Simulation summary

Task: estimate the r²SCAN result for LiCd2AlSe4 in I-42m.
Answer: hole mass (harmonic mean over directions) 0.435 m_e

Task: estimate the DFT-LDA result for monoclinic ordered PbBrI0.75Cl0.25 in #8 (remark: doubtful).
Answer: hole mass (harmonic mean over directions) 1.727 m_e

Q: What does rSCAN give for trigonal Al2BPAs2 in #156?
A: The hole mass (harmonic mean over directions) is 0.262 m_e.

Q: What does SCAN+rVV10 give for monoclinic Sn3O2I2 in #12?
A: The hole mass (harmonic mean over directions) is 0.410 m_e.

Q: What does GGA-PBEsol give for CsRbHOF in Cm (remark: doubtful)?
A: The hole mass (harmonic mean over directions) is 1.419 m_e.

Q: What does mBJ give for Mg6BeSe3Te4 in R3m?
A: The hole mass (harmonic mean over directions) is 0.663 m_e.

Task: estimate the r²SCAN result for rhombohedral SrPdH6 in #166.
Answer: hole mass (harmonic mean over directions) 0.442 m_e

Task: estimate the HSE result for monoclinic ZnCd3Hg2Se4Te2 in #8.
Answer: hole mass (harmonic mean over directions) 0.139 m_e and energy of mixing from Cd2HgSe2Te and Zn2HgSe2Te in the P3m1 structure 6.634 meV/atom

Q: What does GGA-PBEsol give for tetragonal Au2CuPS4 in #82 (remark: doubtful: the gap is so narrow that the bands may be inverted)?
A: The hole mass (harmonic mean over directions) is 0.680 m_e.

Q: What does r²SCAN+D3(BJ) give for K2AuLiS2 in C2/m?
A: The hole mass (harmonic mean over directions) is 1.419 m_e.

Q: What does GGA-PBEsol give for orthorhombic MgCd2SSe2 in #36?
A: The hole mass (harmonic mean over directions) is 0.381 m_e, the shear modulus (Hill average) is 15.54 GPa, the Young's modulus (Hill average) is 42.49 GPa, the Poisson's ratio (Hill average) is 0.367, the longitudinal speed of sound in a polycrystal is 3.991 km/s and the transverse speed of sound in a polycrystal is 1.830 km/s.

Task: estimate the r²SCAN+rVV10 result for monoclinic Sc3AlGeO8 in #8.
Answer: hole mass (harmonic mean over directions) 2.003 m_e

Q: What does r²SCAN give for RbMgAuTe2 in Cmme (remark: doubtful)?
A: The hole mass (harmonic mean over directions) is 0.641 m_e.

Task: estimate the r²SCAN result for rhombohedral KNa2Au3As2 in #166.
Answer: hole mass (harmonic mean over directions) 0.172 m_e

Q: What does r²SCAN give for rhombohedral LaBiAl2O6 in #146?
A: The hole mass (harmonic mean over directions) is 2.321 m_e.

Task: estimate the r²SCAN result for Na3Tl2InO6 in C2/m.
Answer: hole mass (harmonic mean over directions) 1.322 m_e

Q: What does r²SCAN+D3(BJ) give for InSbTeSSe in Pm?
A: The hole mass (harmonic mean over directions) is 0.489 m_e and the highest zone-centre vibration of the computed cell is 310.8 cm⁻¹.

Q: What does v2-sregTM give for trigonal BaTa2S6 in #162 (remark: doubtful)?
A: The hole mass (harmonic mean over directions) is 0.682 m_e.

Q: What does GGA-PBEsol give for tetragonal Ag2ScInS4 in #82?
A: The hole mass (harmonic mean over directions) is 1.985 m_e, the shear modulus (Hill average) is 11.50 GPa, the Young's modulus (Hill average) is 32.54 GPa, the highest zone-centre vibration of the computed cell is 347.9 cm⁻¹, the energy of mixing from AgInS2 and AgScS2 in the I-42d structure is 7.521 meV/atom and the Poisson's ratio (Hill average) is 0.415.

Task: estimate the r²SCAN result for monoclinic Ba2CaAl2As4 in #12.
Answer: hole mass (harmonic mean over directions) 0.704 m_e, shear modulus (Hill average) 27.44 GPa, Young's modulus (Hill average) 68.49 GPa, Poisson's ratio (Hill average) 0.248 and longitudinal speed of sound in a polycrystal 4.245 km/s

Q: What does GGA-PBEsol give for In4Al3P6Bi in Cm (remark: doubtful)?
A: The hole mass (harmonic mean over directions) is 0.292 m_e.

Task: estimate the r²SCAN result for LaMnBiO6 in P312 (remark: not the ground state; doubtful).
Answer: hole mass (harmonic mean over directions) 3.702 m_e

Task: estimate the GGA-PBEsol result for monoclinic Al2STeSe in #9 (remark: doubtful).
Answer: hole mass (harmonic mean over directions) 1.280 m_e

Q: What does r²SCAN give for monoclinic LiAlSe2O8 in #12?
A: The hole mass (harmonic mean over directions) is 2.035 m_e.

Task: estimate the GGA-PBEsol result for tetragonal Ca2GeTe2F2 in #115.
Answer: hole mass (harmonic mean over directions) 0.547 m_e

Task: estimate the GGA-PBEsol result for Cs2SnP2 in Ibam.
Answer: hole mass (harmonic mean over directions) 0.980 m_e, shear modulus (Hill average) 6.77 GPa, Young's modulus (Hill average) 18.20 GPa, Poisson's ratio (Hill average) 0.344 and longitudinal speed of sound in a polycrystal 2.637 km/s

Q: What does GGA-PBEsol give for tetragonal Zr3Pd4Bi4 in #121?
A: The hole mass (harmonic mean over directions) is 0.556 m_e, the shear modulus (Hill average) is 39.12 GPa, the Young's modulus (Hill average) is 104.2 GPa, the elastic constant C11 is 146.6 GPa, the elastic constant C12 is 83.12 GPa and the elastic constant C13 is 80.52 GPa.

Q: What does vdW-DF3-opt2 give for rhombohedral Ba4N2HI in #166 (remark: doubtful)?
A: The hole mass (harmonic mean over directions) is 1.321 m_e.

Task: estimate the r²SCAN result for monoclinic Ca2AlGeP in #11 (remark: doubtful: the gap is so narrow that the bands may be inverted).
Answer: hole mass (harmonic mean over directions) 0.247 m_e

Task: estimate the r²SCAN result for orthorhombic ZnY2O4 in #63.
Answer: hole mass (harmonic mean over directions) 1.241 m_e

Q: What does rVV10 give for CdGe3I8 in R-3m?
A: The hole mass (harmonic mean over directions) is 0.843 m_e, the shear modulus (Hill average) is 9.12 GPa, the Young's modulus (Hill average) is 23.64 GPa, the elastic constant C11 is 37.84 GPa, the elastic constant C12 is 13.73 GPa and the elastic constant C13 is 11.16 GPa.

Q: What does MVS give for monoclinic MgGeSb2O8 in #12 (remark: doubtful)?
A: The hole mass (harmonic mean over directions) is 1.496 m_e.